Calculated properties

trigonal MnBiTlCl6 in P-31c | HSE06 | calculated energy gap: 4.3 eV
tetragonal SnGa4Pt3Ca2 in P-4m2 | r2SCAN | nearest-neighbour bond length d(Pt–Ga): 2.45 Å | nearest-neighbour bond length d(Ga–Sn): 2.69 Å | nearest-neighbour bond length d(Ca–Ga): 3.22 Å